Simulation summary

Formula & Symmetry & System & Functional & Remark & Formation energy ΔE$_{f}$ with the Fermi level at the center of the bandgap [eV] \\
\hline
lithium tantalum niobium oxide (Li$_{2}$TaNbO$_{6}$) & No. 146 & substitutional N impurity at the O site (NO), site 9b at 0.05 0.7 0.28, in the growth that favours it most & r²SCAN with HSE06 band edges & - & 2.25 \\
t-zirconium(IV) oxide & - & H interstitial defect (H$_\text{i}$), in the growth that favours it most & r²SCAN with HSE06 band edges & - & 1.22 \\
copper indium aluminum telluride (Cu$_{2}$InAlTe$_{4}$) & No. 121 & antisite In on the Al sublattice (InAl), in the growth that favours it most & r²SCAN+rVV10 with HSE06 band edges & - & 0.06 \\
6H-perovskite Ba$_{3}$MgSb$_{2}$O$_{9}$ & - & antisite Sb on the Mg sublattice (SbMg), in the growth that favours it most & r²SCAN with HSE06 band edges & further charges may be stable & 0.23 \\
Na3SiSe4 & P21/c & As on Se's site, site 4e at 0.48 0.15 0.22, in the growth that favours it most & r²SCAN+rVV10 with HSE06 band edges & - & 1.40 \\
Sr$_{5}$Ge$_{2}$N$_{6}$ & No. 15 & antisite Ge on the N sublattice (GeN), site 8f at 0.22 0.07 0.44, in equilibrium with the phases into which the crystal would decompose & r²SCAN with HSE06 band edges & further charges may be stable & 2.55 \\
orthorhombic bismuth orthotantalate & - & substitutional Ti impurity at the Ta site (TiTa), in the growth that favours it most & r²SCAN with HSE06 band edges & further charges may be stable & 0.27 \\
MgGa$_{2}$SiN$_{4}$ & No. 121 & substitutional P impurity at the Si site (PSi), in the growth that favours it most & r²SCAN with HSE06 band edges & - & -0.32 \\
Y(SeO$_{3}$)F & No. 11 & substitutional C impurity at the O site (CO), site 2e at 0.08 0.25 0.48, in the growth that favours it most & r²SCAN with HSE06 band edges & further charges may be stable & 7.12 \\
B-ditantalum pentoxide & No. 15 & Pd interstitial defect (Pd$_\text{i}$), in the growth that favours it most & r²SCAN with HSE06 band edges & further charges may be stable & 2.05 \\
Ba$_{2}$Si$_{3}$O$_{8}$ (dibarium trisilicate) & No. 4 & substitutional Cl impurity at the O site (ClO), site 2a at 0.5 0.36 0.71, in the growth that favours it most & r²SCAN with HSE06 band edges & - & 3.31 \\
W7MoSe16 & P-6m2 & Nb on W's site, site 3k at 0.83 0.17 0.5, in the growth that favours it most & r²SCAN+rVV10 with HSE06 band edges & - & -0.33 \\